DFT results

Hf4SnGeSi2O16 (P-4m2); MACE-MPA-0 (machine-learned potential); V/N 11.9 Å^3/atom
Ga<sub>6</sub>P<sub>5</sub>As (C2, no. 5); DFT-PBE; V/N 21.3 Å^3/atom